DFT results

crystal  space group  case  theory  result  experiment
Zr2Ru5SiB2  P4/mbm  (101) surface  r²SCAN  specific surface energy 2.92 J/m2  -
cubic antimony trioxide  -  -  HSE06  formation enthalpy -1.28 eV/atom  formation enthalpy -344.3 kcal/mol for Sb4O6 (senarmontite, 298 K)
CuZn₂InSe₄  I-42m  neutral selenium-site vacancy, Se-rich regime  HSE06  E_f 2.88 eV  -
YMnW₂O₈  P2/c  -  r²SCANh  largest local moment 4.15 Bohr magnetons; magnetisation μ_0M 0.33 T; magnetic energy difference ΔE = E_other − E_FM (lowest-energy other order) 6 meV per magnetic atom  -
NaSi₂N₃  Cmc2₁  -  a fit to the RPA's screening (on r²SCAN's bands)  inverse range of the dielectric screening 1.41 Å⁻¹  -
Fe₅B₆  Cmmm  (131) surface, spin-paired calculation  r²SCAN  specific surface energy 1.97 J/m2  -
Ag₂CrF₈  P-1  -  HSE06  calculated bandgap energy 1.94 eV  -
Pr₂GaTe  Cmcm  (010) surface  r²SCAN  vacuum work function 3.61 eV  -
Cd2Nb2O7  Fd-3m  -  r²SCAN+rVV10  crystal density 6.24 g/cc; E_compound − E_competing phases 12 meV atom⁻¹; E_coh per atom 5.66 eV/atom  density 6.2 g/cm³ (cubic)
Ca₂NiTeO₆  P2₁/c  -  r²SCAN+U+rVV10  crystal density 5.23 g/cc; E_compound − E_competing phases -21 meV atom⁻¹  -
Zr₃N₂  R-3c  (01-12) surface  the study of adsorption in BEEF-vdW (on RPBE's structures)  BEEF-vdW ensemble uncertainty in the O adsorption energy 0.28 eV  -
Ba3YMg4  P4/mmm  (112) surface  r²SCAN  specific surface energy 0.56 J/m2  -